According to DFT-r2SCAN, monoclinic samarium europium nickel carbide (Sm4EuNi3C) in P21/m (remark: 4f moments left out; the magnetic order is undecided) has a largest atomic moment of 6.72 μB, a magnetisation of 0.00 T, a size of the spin polarisation at Fermi level of 0.00 % and a lead of parallel spins over the best other order of -2 meV per magnetic atom.

According to DFT-r2SCAN, Cr3Ni3Pd in Cm has a largest atomic moment of 2.91 μB, a magnetisation of 0.00 T, a size of the spin polarisation at Fermi level of 0.00 % and a lead of parallel spins over the best other order of -323 meV per magnetic atom.

At the DFT-r2SCAN level, tetragonal V-Au compound VAu in I41/amd shows a largest atomic moment of 2.25 μB, a magnetisation of 0.00 T, a size of the spin polarisation at Fermi level of 0.00 % and a lead of parallel spins over the best other order of -92.8 meV per magnetic atom.

At the DFT-r2SCAN level, BaIr2O5 in P-1 shows a largest atomic moment of 0.38 μB, a magnetisation of 0.00 T and a lead of parallel spins over the best other order of -10 meV per magnetic atom.

At the DFT-r2SCAN level, tetragonal Sc-Ti-Al compound Sc2TiAl in I4/mmm shows a largest atomic moment of 1.22 μB, a magnetisation of 0.00 T, a size of the spin polarisation at Fermi level of 0.00 % and a lead of parallel spins over the best other order of -83 meV per magnetic atom.

According to DFT-r2SCAN, tetragonal Ba-La-Ga compound BaLa5Ga3 in P4 (remark: the magnetic order is undecided) has a largest atomic moment of 0.11 μB, a magnetisation of 0.04 T and a size of the spin polarisation at Fermi level of 10 %.

According to r²SCAN+U, tetragonal titanium technetium oxide (TiTcO4) in I41md has a largest atomic moment of 1.59 μB, a magnetisation of 0.00 T and a lead of parallel spins over the best other order of -99 meV per magnetic atom.

At the DFT-r2SCAN level, CoNi3Al4 in Im-3m shows a largest atomic moment of 1.21 μB, a magnetisation of 0.19 T, a size of the spin polarisation at Fermi level of 16 % and a lead of parallel spins over the best other order of 10 meV per magnetic atom.

At the r²SCAN+U+rVV10 level, NaFeO(SeO3) in P212121 shows a largest atomic moment of 3.94 μB, a magnetisation of 0.00 T and a lead of parallel spins over the best other order of -93.6 meV per magnetic atom.

According to r²SCAN+rVV10, monoclinic ruthenium tungsten oxide (Ru2WO7) in P21/c has a largest atomic moment of 0.86 μB, a magnetisation of 0.00 T and a size of the spin polarisation at Fermi level of 0.00 %.

At the r²SCAN+rVV10 level, triclinic cobalt indium phosphide (Co3In3P4) in P1 (remark: the magnetic order is undecided) shows a largest atomic moment of 0.27 μB, a magnetisation of 0.02 T, a size of the spin polarisation at Fermi level of 14 % and a lead of parallel spins over the best other order of 0.0 meV per magnetic atom.

According to r²SCAN+rVV10, triclinic Fe2Re4O16(S2)·12H2O in P-1 has a largest atomic moment of 3.79 μB, a magnetisation of 0.00 T and a lead of parallel spins over the best other order of -77.9 meV per magnetic atom.